Within PBEsol on HSE06 geometries, the lanthanum–tungsten complex (La_Hf–W_Hf) in ordered Hf0.5Zr0.5O2 (space group Pc) (polar orthorhombic phase, Hf and Zr in alternate (001) planes, charge -1, spin 1, about C1 symmetry, nucleus: W with 7 O at 2.02 to 2.19 Å, part of the defect and with the most spin) (remark: transition-metal guests' couplings missed their lab check; much of the isotropic part may be the PAW potential's error; the PAW potential made test molecules' isotropic parts too large; the orbital term is left out, and may be large; the isotropic part lacks core polarization) is found to have an A_iso(¹⁸³W) of -113 MHz.